Computed values

## Cl8Hg2V3 (space group C2/m)
r2SCAN results
Curie point temperature: 56 K
T_ord (mean field): 188 K
Curie–Weiss temperature: 181 K
spin wave (SW) bandwidth WSW: 84 meV
quadratic spin-wave dispersion coefficient: 53 meV Å²
micromagnetic exchange constant: 0.42 pJ/m

## AcCuO3Rb (space group C2/m)
r2SCAN shifted to the HSE06 gap results
Abbe coefficient: 7.7

## AlB4Cr (space group Immm)
r2SCAN + spin-orbit coupling results
m_orb(Cr) for M ∥ c: -0.014 Bohr magnetons

## Au3Ba2Ga4Zn (space group P-4m2)
r2SCAN results
C12: 30.6 GPa
C44: 14.8 GPa

## F3KSr (space group Pmmn), point defect V_Sr
HSE06 results
remark: further charges may be stable; By its imaginary polar vibration the perfect crystal would distort at 0 K, and these numbers are for the undistorted form
charge-state transition level (2-/0) referenced to the VBM: 1.39 eV
charge-state transition level (2-/0) under the CBM: 6.84 eV

## Cs4AuIBr2 (space group P2/m)
r2SCAN+rVV10 results
principal EFG component Vzz at the Au site: 1.00 ×10²¹ V/m²
EFG asymmetry parameter η at the Au site: 0.80
absolute value of eQV_zz/h at the gold nucleus: 13.3 MHz
highest pure quadrupole resonance frequency of gold: 7.33 MHz

## CoCuPt2Ti2Zn2 (space group P-4m2)
r2SCAN + spin-orbit coupling results
m_orb(Co) for M ∥ c: 0.043 Bohr magnetons
orbital magnetic moment of cobalt with spins along the a axis: 0.043 Bohr magnetons

## AuC2Hf4Sb (space group P-6m2)
r2SCAN results
principal EFG component Vzz at the Au site: -45.4 ×10²¹ V/m²
EFG asymmetry parameter η at the Au site: 0.00
absolute value of eQV_zz/h at the gold nucleus: 601 MHz
highest pure quadrupole resonance frequency of gold: 300 MHz
principal EFG component Vzz at the C site: 0.03 ×10²¹ V/m²